TiGeO4 (I-4m2) by r²SCAN+rVV10 -> ρ 4.68 g/cm^3, formation energy ΔEcp relative to the most competing phases 69 meV/atom, E_coh per atom 5.97 eV/atom
CLu₂N₂O₂ (P3̄m1) by DFT-r2SCAN -> ρ 7.65 g/cm^3, formation energy ΔEcp relative to the most competing phases -46 meV/atom, E_coh per atom 6.87 eV/atom